Simulation summary

[DFT-r2SCAN] ordered Zr0.5Ti0.5GeSi (F222): DOS within ~0.4 eV of EF = 0.332 states/eV per atom, alloy formation enthalpy from the F222 parent compounds TiGeSi and ZrGeSi = 29.96 meV/atom
[DFT-PBEsol] ordered Ge0.125Si0.875 (R3), substitutional arsenic on the germanium site, substituted fraction x = 1/4: DOS within ~0.4 eV of EF = 0.193 states/eV per atom
[LAK] Ba2ZrNbO6 (P4/mmm): DOS within ~0.4 eV of EF = 0.211 states/eV per atom
[r2SCAN+SOC] Nb4CN2 (I-4m2): DOS within ~0.4 eV of EF = 0.425 states/eV per atom
[DFT-PBEsol] CSi3 (P-4m2), neutral carbon self-interstitial, 32-atom host supercell: DOS within ~0.4 eV of EF = 0.167 states/eV per atom
[DFT-r2SCAN] Hf3Zr4N7 (P-1), F substituting for N (next to 6 Zr), 1 in 14: DOS within ~0.4 eV of EF = 0.310 states/eV per atom
[DFT-r2SCAN] θ-CuGa2 (P4/mmm), substitutional lithium on the copper site, substituted fraction x = 1/8: DOS within ~0.4 eV of EF = 0.227 states/eV per atom
[DFT-PBEsol] Nb2CN (Pm), Ta substituting for Nb (site 5 of 8), 1 in 16 (remark: doubtful: the cells may differ in a second way, such as a distortion that only some of them made, so their differences needn't come from the stated change): DOS within ~0.4 eV of EF = 0.382 states/eV per atom
[RPBE] Ti2Fe4SnC (P4/mmm): DOS within ~0.4 eV of EF = 0.518 states/eV per atom
[PBEsol+SOC] Zr3C2 (R-3c): DOS within ~0.4 eV of EF = 0.625 states/eV per atom
[r2SCAN+rVV10] VMoSTe3 (P3m1): DOS within ~0.4 eV of EF = 0.196 states/eV per atom, electron spin polarization in an energy window around EF = -1.75 %, maximum local spin moment = 1.173 μ_B
[DFT-PBE] WC-type NbN (P-6m2), Hf substituting for Nb, 1 in 18 (remark: doubtful): DOS within ~0.4 eV of EF = 0.186 states/eV per atom